DFT results

PET-MAD-S 1.6 (machine-learned potential) predicts that tetragonal tungsten silicide(110) surface (#139) (4.5 Å film) has a γ_surf of 2.32 J m-2.

PET-MAD-S 1.6 (machine-learned potential) gives ordered Cd0.8Zn0.2Te(100) surface (#44) (4.6 Å film) a γ_surf of 0.24 J m-2.

DFT-PBEsol predicts that bcc indium metal(111) surface (5.5 Å film) (remark: doubtful: it includes the strain energy of another functional's geometry) has a γ_surf of 0.45 J m-2. When In (I4/mmm) is measured, the mean surface energy is 0.63 J/m² (generally measured just below melting point).

DFT-PBE predicts that CdO3Zn2(010) surface (#44) (20.4 Å film) has a γ_surf of 0.82 J m-2.

r²SCAN+rVV10 predicts that a (100)-oriented surface of HgTe (mercury(II) telluride) (#119) (8.8 Å film) (remark: doubtful: it includes the strain energy of another functional's geometry) has a γ_surf of 0.25 J m-2.

DFT-PBEsol gives CHf4N(010) surface (#65) (7.5 Å film) a γ_surf of 2.36 J m-2.

DFT-PBE gives the (110) surface of TiNbSi4 (F222) (8.3 Å film) (remark: doubtful: it includes the strain energy of another functional's geometry) a γ_surf of 2.37 J m-2.

SevenNet-0 (machine-learned potential) predicts that beta-iron tetraphosphide(001) surface (13.7 Å film) has a γ_surf of 0.38 J m-2.

DFT-PBE predicts that ThCr2Si2-type barium iron arsenide(101) surface (3.7 Å film) (remark: doubtful: it includes the strain energy of another functional's geometry) has a γ_surf of 1.09 J m-2.

DFT-PBE predicts that ordered In0.2Ga0.8As(100) surface (#44) (4.1 Å film) has a γ_surf of 0.42 J m-2.

MEAM (force field) predicts that the (111) surface of L12 Fe3Pd (Pm-3m) (8.6 Å film) has a γ_surf of 1.98 J m-2.

DFT-PBE predicts that L12 Cu3Pd(111) surface (#221) (10.6 Å film) (remark: doubtful: it includes the strain energy of another functional's geometry) has a γ_surf of 1.24 J m-2.